DFT results

At the r2SCAN level, monoclinic titanium vanadium selenide (Ti2VSe4) (C2/m) shows an energy offset ΔE to the next same-spin valence band of 0.01 eV. According to r²SCAN+U, tetragonal magnesium gallium titanium oxide (MgGaTiO4) (P4_122) has an energy offset ΔE to the next same-spin valence band of 0.05 eV. According to r²SCAN+U+rVV10, tetragonal copper manganese iodide (Cu2MnI4) (P-42m) has an energy offset ΔE to the next same-spin valence band of 0.00 eV. According to r²SCAN+U, monoclinic barium yttrium cobalt oxide (Ba2YCoO5) (P2_1) has an energy offset ΔE to the next same-spin valence band of 0.00 eV. At the r²SCAN+rVV10 level, tetragonal Cs2OsCl4F2 (I4/mmm) shows an energy offset ΔE to the next same-spin valence band of 0.49 eV. According to r2SCAN, spinel CoRh2S4 has an energy offset ΔE to the next same-spin valence band of 0.13 eV. At the r²SCAN+rVV10 level, C24H20CuN14O6 (P-1) shows an energy offset ΔE to the next same-spin valence band of 0.05 eV and an E_VBM − E_VBM(opposite spin) of 0.07 eV. At the r²SCAN+rVV10 level, trigonal thallium zinc ruthenium chloride (TlZnRuCl6) (P312) shows an energy offset ΔE to the next same-spin valence band of 0.03 eV. At the r²SCAN+rVV10 level, monoclinic NpHI6 (C2/m) shows an energy offset ΔE to the next same-spin valence band of 0.34 eV. At the r²SCAN+U level, Cs2TlCoF6 (Immm) shows an energy offset ΔE to the next same-spin valence band of 0.56 eV. At the r²SCAN+U+rVV10 level, orthorhombic sodium nickel bromide (Na2NiBr4) (Cmmm) shows an energy offset ΔE to the next same-spin valence band of 0.09 eV. According to r²SCAN+U, monoclinic cadmium nickel plutonium oxide (CdNiPuO6) (C2/c) has an energy offset ΔE to the next same-spin valence band of 0.08 eV.